DFT results

## Al3Ag4MgCa2 (P-4m2)
MACE-MPA-0 (machine-learned potential) results
bulk modulus B: 54 GPa

## NiIr7 (I4/mmm)
GGA-PBEsol results
bulk modulus B: 364 GPa

## VGaNi3Se8 (R3m)
PET-OMat-S (machine-learned potential) results
bulk modulus B: 51 GPa

## MgEu4Sr (P4/mmm)
GGA-PBEsol results
bulk modulus B: 17 GPa

## Al3ScN4 (P-43m)
GGA-PBEsol results
bulk modulus B: 184 GPa

## Al3Cr4Ta (P4/mmm)
r²SCAN results
bulk modulus B: 137 GPa

## Hf2Ba3Se7 (I4/mmm)
PET-OMat-S (machine-learned potential) results
bulk modulus B: 51 GPa

## CoHfGe2 (P4/nmm)
HSE results
bulk modulus B: 145 GPa

## AlFeNbMg (F-43m), in the unit cell of MgNbRuAl
GGA-PBEsol results
bulk modulus B: 111 GPa

## InAu2Fe (Pmmm)
GGA-PBEsol results
bulk modulus B: 140 GPa

## YbRbBr3 (Pm-3m)
GGA-PBEsol results
bulk modulus B: 25 GPa

## SnGe5N8 (F-43m), in the unit cell of SnSi5N8
GGA-PBEsol results
bulk modulus B: 411 GPa

## In8Cu2AuNi (I4/mmm)
GGA-PBEsol results
bulk modulus B: 78 GPa

## Au3Li3Mn2 (Pmmm)
GGA-PBEsol results
remark: not the ground state; doubtful: the k-mesh, or the interpolation on it, may be too coarse
bulk modulus B: 54 GPa

## Pt4Cs2SeS5 (Cm)
PET-OMat-S (machine-learned potential) results
bulk modulus B: 27 GPa

## Ti5Si (Cmmm)
HSE results
bulk modulus B: 136 GPa

## COSe (R3m)
vdW-DF3-opt1 results
bulk modulus B: 8 GPa

## CaRhO6Br (P312), on the lattice of SrRhO6Br
GGA-PBEsol results
bulk modulus B: 73 GPa

## Nb11Mo (Cmmm)
PET-OMat-S (machine-learned potential) results
bulk modulus B: 176 GPa

## ZrZnInAl (Pmmm)
PET-OMat-S (machine-learned potential) results
bulk modulus B: 94 GPa

## W4C3 (R-3m), in the unit cell of V4C3
r²SCAN results
bulk modulus B: 654 GPa

## SnMn16Ge (C2/m)
PET-OMat-S (machine-learned potential) results
bulk modulus B: 153 GPa

## Pb3Co8Mn4Si (R-3m)
PET-OMat-S (machine-learned potential) results
bulk modulus B: 157 GPa

## Pd2Co (I4/mmm)
r²SCAN results
bulk modulus B: 171 GPa